Calculated properties

[HSE06+BSE] ScAlO3 perovskite [Pnma]: binding energy Eb of the lowest-energy direct exciton = 0.752 eV, energy of the lowest optically active exciton = 6.138 eV, refractive index at λ = 589 nm from the Bethe–Salpeter equation = 2.083
[HSE06+BSE] NiFr2H3F [Fmm2, orthorhombic]: binding energy Eb of the lowest-energy direct exciton = 2.990 eV, energy of the lowest optically active exciton = 2.150 eV
[HSE06+BSE] HfSe2 [R-3m, rhombohedral], two-dimensional crystal, 2 layers: binding energy Eb of the lowest-energy direct exciton = 0.366 eV, energy of the lowest optically active exciton = 1.756 eV
[HSE06+BSE] ZnAs2 [P43212], (001) surface, 4.8 Å film: binding energy Eb of the lowest-energy direct exciton = 0.790 eV, energy of the lowest optically active exciton = 1.521 eV
[HSE06+BSE] BaMgS2 [Pnma], (001) surface, 6.9 Å film: binding energy Eb of the lowest-energy direct exciton = 1.087 eV, energy of the lowest optically active exciton = 2.746 eV
[G0W0+BSE] AlLiSiGeO6 [P2, monoclinic]: binding energy Eb of the lowest-energy direct exciton = 1.301 eV, energy of the lowest optically active exciton = 6.248 eV, refractive index at λ = 589 nm from the Bethe–Salpeter equation = 1.568
[HSE06+BSE] Al2SrGe2O8 [P-3, trigonal]: binding energy Eb of the lowest-energy direct exciton = 1.165 eV, energy of the lowest optically active exciton = 4.669 eV, refractive index at λ = 589 nm from the Bethe–Salpeter equation = 1.688
[HSE06+BSE] ZnBeS2 [Cm, monoclinic], (11-20)-oriented surface, 3.6 Å film: binding energy Eb of the lowest-energy direct exciton = 1.506 eV, energy of the lowest optically active exciton = 3.391 eV
[HSE06+BSE] TiBaAsPO8 [P3, trigonal]: binding energy Eb of the lowest-energy direct exciton = 1.188 eV, energy of the lowest optically active exciton = 3.880 eV, optical absorption threshold at 10 per micron = 3.810 eV, reflectance R at λ = 589 nm = 11.70 %, refractive index at 589 nm = 2.040
[HSE06+BSE] AlGeS3 [P-31m, trigonal]: binding energy Eb of the lowest-energy direct exciton = 0.311 eV, reflectance R at λ = 589 nm = 22.67 %, refractive index at 589 nm = 2.818
[G0W0+BSE] TiSiO4 [P63mc]: binding energy Eb of the lowest-energy direct exciton = 2.111 eV, energy of the lowest optically active exciton = 5.859 eV, refractive index at λ = 589 nm from the Bethe–Salpeter equation = 1.603
[HSE06+BSE] PtNiS4 [P2/m], sheet, 1 layer: binding energy Eb of the lowest-energy direct exciton = 0.476 eV
[HSE06+BSE] KIn2F7 [Cmmm]: binding energy Eb of the lowest-energy direct exciton = 1.459 eV, energy of the lowest optically active exciton = 4.643 eV, refractive index at λ = 589 nm from the Bethe–Salpeter equation = 1.530
[HSE06+BSE] Zr2MgBaO6 [I-42m, tetragonal]: binding energy Eb of the lowest-energy direct exciton = 0.734 eV, refractive index at λ = 589 nm from the Bethe–Salpeter equation = 2.172
[G0W0+BSE] ScK3H2F4 [C2/m, monoclinic]: binding energy Eb of the lowest-energy direct exciton = 2.605 eV, energy of the lowest optically active exciton = 5.279 eV, refractive index at λ = 589 nm from the Bethe–Salpeter equation = 1.512
[HSE06+BSE] CuAuRb2Te2 [C2/m, monoclinic], (100)-oriented surface, 8.0 Å film: binding energy Eb of the lowest-energy direct exciton = 1.006 eV, energy of the lowest optically active exciton = 1.319 eV